First-principles data

When one N₂ molecule on isolated monolayer h-BN perforated by a ten-atom, two-ring pore with 8 edge atoms each passivated by one H (the relaxed defect's two sides differ, and one is called the upper, in its physisorption well on the upper side on the way in) is calculated with r2SCAN+rVV10, the height of its centre of mass above the sheet's mid-plane is 2.29 Å, the in-plane c.m. offset from the middle of the defect is 0.56 angstrom, the tilt angle of the molecule with respect to the normal of the sheet is 13 degrees, the Bader charge of the molecule is -0.01 e, the minimum distance between N of the molecule and H of the sheet is 2.70 angstrom and the smallest molecule–sheet N···N distance is 3.31 angstrom.